First-principles data

1. Pb₆Se₅ in #12: r2SCAN meta-GGA unit-cell edge length a 7.424 Å, cell parameter along the b axis 12.85 Å, c 7.474 Å
2. Ca₂PtNiN in #123, neutral antisite Ca on the Pt sublattice, 30-atom simulation cell: r2SCAN+rVV10 density of states within about 0.4 eV of the Fermi energy 0.438 states/eV per atom
3. ordered Mg₀.₂Cd₀.₈O(100) slab in #82, thickness t = 3.9 Å: HSE06 hybrid DFT E_vac − E_VBM 6.5 eV
4. yttrium scandate (YScO₃) in #148, (101̄1) slab, thickness t = 4.5 Å: HSE06 hybrid DFT E_vac − E_VBM 4.8 eV
5. HfTiSi in #157, vanadium at the Ti position, 1 out of 9: MVS density of states within about 0.4 eV of the Fermi energy 0.474 states/eV per atom
6. LaTiAlGe₂(100) slab in #119, thickness t = 10.2 Å: r2SCAN+SOC (remark: doubtful: it includes the strain energy of another functional's geometry) γ_surf 1.4 J/m²
7. InGaBAs₃ in #1, Fe at the Ga position (site 2 of 2), 1 out of 4: PBE0 (remark: doubtful: the cell isn't fully relaxed) calculated electronic gap between occupied and empty levels 0.000 eV, net spin magnetic moment per cell 3.5 μB, maximum site-projected spin moment 3.313 μB
8. MnGeCl4 in C2/m: r2SCAN meta-GGA maximum site-projected spin moment 4.566 μB
9. LiLa₂NbO₆(010) slab in #14, thickness t = 11.5 Å: HSE06 hybrid DFT calculated Eg 4.8 eV
10. ordered Bi₃O₄I₀.₅Cl₀.₅ in #139: mBJ (remark: doubtful: the result may owe much to the strain of another method's geometry) direction-averaged hole mass mh (harmonic mean) 2.540 m₀
11. Ta5Nb5C2N3 in P3m1, Ge substituting for C (site 1 of 2), 16.7% Ge: r2SCAN meta-GGA density of states within about 0.4 eV of the Fermi energy 0.393 states/eV per atom
12. Cs2SrZn2Se4 in C2/m, (110) surface, 12.2 Å film: r2SCAN meta-GGA calculated Eg (direct) 2.559 eV